Calculated properties

tellurium-doped HfO2 in the polar Pca2_1 phase, Te on 12.5% of cation sites (stress-free, Hf28Te4O64 SQS supercell, one configuration) was studied in hybrid DFT (HSE06) (remark: not checked against measurements), where its arithmetic mean of the Voigt and Reuss bulk moduli equals 199 GPa and its Hill-averaged shear modulus equals 104 GPa. HfO2:Mg (Pca2₁, 6.25% cation-site substitution, 3.12% of O sites vacant for charge balance) (stress-free, Hf30Mg2O62 SQS supercell, one configuration) was studied in hybrid DFT (HSE06) (remark: not checked against measurements), where its arithmetic mean of the Voigt and Reuss bulk moduli equals 210 GPa and its Hill-averaged shear modulus equals 104 GPa. charge-compensated La/Y co-doped polar orthorhombic Hf0.5Zr0.5O2 (Pca2_1) with La on 3.12% and Y on 3.12% of cation sites and vacancies on 1.56% of O sites (stress-free, Hf15Zr15LaYO63 SQS supercell, one configuration) was studied in DFT (r2SCAN) (remark: not checked against measurements), where its arithmetic mean of the Voigt and Reuss bulk moduli equals 202 GPa and its Hill-averaged shear modulus equals 103 GPa. polar orthorhombic (Pca21) Hf0.5Zr0.5O2 with Zn on 6.25% of the cation sites and compensating vacancies on 3.12% of the O sites (stress-free, one quasi-random Hf15Zr15Zn2O62 cell) was studied in r²SCAN+rVV10 (remark: not checked against measurements), where its arithmetic mean of the Voigt and Reuss bulk moduli equals 208 GPa and its Hill-averaged shear modulus equals 97 GPa. Within r²SCAN+rVV10, Si-doped o-HfO2 (Pca2₁) at 12.5% of the cation sites, with the dopants layered in successive adjacent cation planes perpendicular to a (Hf28Si4O64 cell at its equilibrium lattice parameters) (remark: not checked against measurements) is found to have an arithmetic mean of the Voigt and Reuss bulk moduli of 218 GPa and a Hill-averaged shear modulus of 107 GPa. Hf0.25Zr0.75O2 in the tetragonal P42/nmc phase with 3.12% germanium substitution on the cation sublattice (stress-free, Zr24Hf7GeO64 SQS supercell, one configuration) was studied in r²SCAN+rVV10 (remark: not checked against measurements), where its arithmetic mean of the Voigt and Reuss bulk moduli equals 195 GPa and its Hill-averaged shear modulus equals 70 GPa. Within r²SCAN+rVV10, HfO2:Gd (Pca2₁, 6.25% cation-site substitution, 1.56% of O sites vacant for charge balance) (stress-free, Hf30Gd2O63 SQS supercell, one configuration) (remark: not checked against measurements) is found to have an arithmetic mean of the Voigt and Reuss bulk moduli of 217 GPa and a Hill-averaged shear modulus of 110 GPa. polar orthorhombic (Pca21) Hf0.5Zr0.5O2 with Ca on 6.25% of the cation sites and compensating vacancies on 3.12% of the O sites (stress-free, one quasi-random Hf15Zr15Ca2O62 cell) was studied in hybrid DFT (HSE06) (remark: not checked against measurements), where its arithmetic mean of the Voigt and Reuss bulk moduli equals 203 GPa and its Hill-averaged shear modulus equals 99 GPa.